hybrid DFT (HSE06) gives NiPd$_3$Zn$_4$As$_4$ [P-43m] a DOS within ~0.4 eV of E$_F$ of 0.260 states/eV per atom and a max. Γ phonon freq. (computed cell) of 230.4 1/cm. r2SCAN+rVV10 predicts that FeAuF$_6$ [R-3] (+1.6% biaxial strain in the (10-10) plane) has a volume per atom of 13.1 Å³/atom. DFT (LDA) gives wurtzite aluminium nitride (+1% uniaxial strain along [0001], other dimensions held) a computed VBM–CBM gap of 4.59 eV. Experimentally, unstrained AlN (2H, P63mc) has a band gap of 6.2 eV (300 K). sX-LDA gives indium metal (In) [Cmcm] (remark: doubtful) a Fermi-surface average of v$_F$ of 14.00 10⁵ m/s. rVV10 predicts that iron metagermanate (FeGeO$_3$) [Pmma] has a formation energy of -1.40 eV atom⁻¹. r2SCAN+D3(BJ)-ATM predicts that BaCdOS [P63mc] has an electron effective mass of 0.27 m_e. BLYP gives VTa$_3$ [P4/mmm] a volume per atom of 17.7 Å³/atom. MACE-MPA-0 (machine-learned potential) gives NaAgN$_2$O$_6$ [R-3] a volume per atom of 13.7 Å³/atom. MGGAC predicts that Zn$_3$MoO$_6$ [R3] has a computed lowest direct bandgap of 2.166 eV. DFT-PBEsol gives LaAuSe2 [C2/m] (on the lattice of LaAuS2) (remark: doubtful) an average high-frequency dielectric constant of 9.058 and a static refractive index n(0) averaged over directions of 3.010. HSE12 gives cubic YOH [F-43m] a volume per atom of 12.1 Å³/atom. DFT (LDA) predicts that Zn$_2$HgSTe$_2$ [Imm2] has a formation energy of -0.39 eV atom⁻¹.